DFT results

1. low quartz (silica), Ga–C defect pair (Ga_Si–C_Si), charge 0, spin 1/2, about C1 symmetry, nucleus: C with 3 O at 1.23 to 1.31 Å, part of the defect, 2.56 Å from the atom with the most spin: DD-PBE0 on HSE06 geometries A_iso(¹³C) 0.03 MHz, ¹³C anisotropic hyperfine parameter b (A∥ = a + 2b) 0.99 MHz, Voronoi spin population of the atom -0.001 electrons
2. 4H-silicon carbide, Co at an interstitial site, 4H polytype, charge +1, spin 1, about C3v symmetry, nucleus: C with 4 Si at 1.87 to 1.98 Å and 1 Co at 2.12 Å, 2.12 Å from the atom with the most spin, mean of 3 alike: PBEsol on HSE06 geometries A_iso(¹³C) 11.6 MHz, ¹³C anisotropic hyperfine parameter b (A∥ = a + 2b) 2.78 MHz, Voronoi spin population of the atom 0.029 electrons